Simulation summary

Ba2SiSb4 (No. 12) | HSE06 | calculated smallest valence-to-conduction band separation at the same k-point 0.14 eV
Y2Zr4O11 (yttrium zirconium oxide) (No. 8), start: r²SCAN, carriers: holes | G₀W₀@r²SCAN, with spin-orbit coupling where it matters, averaged at 300 K, over all directions | average hole effective mass (G0W0) 2.27 m_e